[HSE06 hybrid DFT] (101̄0) Au₂Ga₂MgSr surface (P3̄m1), film thickness 7.7 Å: work function φ = 3.41 eV
[optB88-vdW] (101) Ge₃Ti₄W surface (I4/mcm), film thickness 11.3 Å: density of states within about 0.2 eV of the Fermi energy = 0.939 states/eV per atom
[DFT (PBEsol)] Ba₄Bi₃Hg₄K₄Sb (P4̄3m): volume per atom = 35.0 Å³ per atom
[HISS+SOC] GaAl3N3Sb (P3m1): calculated electronic band gap = 0.00 eV
[r2SCAN meta-GGA] Al₂OTi₆, (0001) surface slab, ~9 Å thick, indexed on the ordered crystal's axes, outermost Ti replaced by Hf: density of states within about 0.2 eV of the Fermi energy = 1.000 states/eV per atom
[DFT-LDA] cubic Laves phase Co₂Ti: density of states within about 0.4 eV of the Fermi energy = 1.423 states/eV per atom
[r²SCAN+rVV10] MoSe₈VW₂ (Pmm2), Nb_W defect (site 2 of 2), substituted fraction x = 1/4: lattice parameter a = 3.328 Å, b = 12.84 Å, c-axis length = 5.777 Å, average distance from the dopant site to its 6 nearest neighbors = 2.567 Å, relative variation of the volume per atom = 0.641 %
[r2SCAN meta-GGA] HfK₂O₆Ta (Fm3̄m), neutral Nᵢ defect, supercell of 40 atoms: max. displacement of host atoms = 0.447 Å
[PET-OMat-S (machine-learned potential)] AgAuCu₅In₂ (Cm): E_form = 0.01 eV per atom
[r2SCAN meta-GGA] CuFe₂HfZr (Cc): calculated density = 9.711 g/cm³, average nearest-neighbor distance = 2.392 Å, lattice parameter a = 8.815 Å, b = 4.916 Å, c-axis length = 7.323 Å, β (conventional cell) = 106.5 degrees
[DFT-LDA] (010) In₂N₃Sc surface (Immm), film thickness 7.0 Å: conduction band minimum below the vacuum level = 3.91 eV
[r2SCAN meta-GGA] Ge₂Hf₂Ti (P4/mbm), neutral Cᵢ defect, supercell of 30 atoms: density of states within about 0.4 eV of the Fermi energy = 0.583 states/eV per atom
[HSE06 hybrid DFT] In3AlP2Sb2 (Cmm2): calculated largest energy gap near the Fermi level = 0.719 eV, calculated HOMO-LUMO energy gap ΔEHL = 0.719 eV
[DFT (PBEsol)] AsGa₂In₂P₃ (P1): calculated largest energy gap near the Fermi level = 0.395 eV, calculated HOMO-LUMO energy gap ΔEHL = 0.395 eV
[r2SCAN meta-GGA] (110) CTiV surface (I4̄2d), film thickness 4.8 Å (remark: doubtful: the cells may be in different spin or electronic states, so their differences needn't come from the stated change): density of states within about 0.2 eV of the Fermi energy = 0.931 states/eV per atom
[OFR2] (112̄0) Cu₂V surface (P6/mmm), film thickness 8.3 Å (remark: doubtful: it includes the strain energy of another functional's geometry): surface energy per unit area = 2.41 J m-2
[r2SCAN meta-GGA] (110) AlAuTi surface (I4mm), film thickness 10.4 Å: density of states within about 0.2 eV of the Fermi energy = 0.719 states/eV per atom
[PET-OMat-S (machine-learned potential)] BaCd (Pmma): compression modulus = 20 GPa
[r²SCAN+rVV10+SOC] VW2 (I4/mmm), (001) surface, 4.6 Å film: density of states within about 0.2 eV of the Fermi energy = 1.311 states/eV per atom
[HSE06 hybrid DFT] AgCu₅Ni (I4mm): calculated electronic band gap = 0.00 eV
[PBE0-1/3] AlGa₃In₆P₁₀ (Pm): calculated electronic band gap = 2.76 eV
[DFT (PBEsol)] AgGaTe2 (I-42d), Co substituting for Ag, 1 in 10 (remark: doubtful: the moment doesn't fit the electron count, so bands are partly filled on this k-mesh): total spin magnetic moment of the cell = 2.196 μ_B, maximum site-projected spin moment = 1.612 μ_B
[HSE06 hybrid DFT] Mg₃MnO₄ (Cmmm), Ni_Mn defect, substituted fraction x = 1/8 (remark: doubtful: it includes the strain energy of another functional's geometry): energy of substitution = 0.66 eV
[WC] NbO₁₄TaY₆ (C2/m), neutral v_O defect (site 4 of 5), 44-site supercell, all Δμ = 0 relative to the elemental phases (remark: doubtful: it includes the strain energy of another functional's geometry): formation energy = 6.98 eV